Task: estimate the r2SCAN on r2SCAN+rVV10 geometries result for a Hf atom (in HfI2; bonded to 2 I, and to 3 O of the surface) of the adsorbed product of the step O-H* + O-HfI3* → (O)2HfI2* + HI (earlier: HfI4 binds at O-H and loses I as HI) on (-111)-oriented monoclinic HfO2 after surface hydroxylation (2.3 × 10¹⁴ terminal and 2.3 × 10¹⁴ bridging OH groups/cm²) (θ = 0.76 nm⁻²) (remark: the product may have lower forms).
Answer: Bader charge on Hf in the ground state 2.35 e, atoms-in-molecules (AIM) charge on Hf with the core vacancy present and its charge counted 2.34 e and Bader electrons gained by the adsorbate upon core-hole creation (overestimates the charge transfer) 0.52